r2SCAN run on Lu5Pd4Zr10N20 [C2/m], (021) surface finished: E_surf = 1.80 J m-2
r2SCAN run on Fe3Al3Si2 [P1], (10-1) surface finished: E_surf = 1.78 J m-2
r2SCAN run on Cd7Mg8AgTe16 [Pm], (100) slab finished: E_surf = 0.27 J m-2
r2SCAN run on AlKAs4 [Pnma], (013) slab finished: E_surf = 0.57 J m-2